Calculated properties

With SevenNet-0 (machine-learned potential), we obtain for an ultrathin sheet of InGaSSe (in-plane strain: +1.5%, biaxial) a softest optical mode frequency at q = 0 (negative if unstable) of 34.66 cm^-1.
With DFT-PBEsol, we obtain for scandium aluminum nitride (ScAl5N6) (C2/m) (+2% uniaxial strain parallel to [010]) a softest optical mode frequency at q = 0 (negative if unstable) of 238.3 cm^-1, a one-third of the trace of the high-frequency dielectric tensor of 6.132 and a long-wavelength index of refraction (isotropic average) of 2.476.
With DFT-PBE, we obtain for CuAu-ordered InGaSb2 (P-4m2) (+1.2% uniaxial strain along [100]) a softest optical mode frequency at q = 0 (negative if unstable) of 42.67 cm^-1.
Calculations on titanium indium aluminum oxide (Ti4InAlO2) (P-6m2) with MACE-MPA-0 (machine-learned potential) yield a softest optical mode frequency at q = 0 (negative if unstable) of 73.24 cm^-1.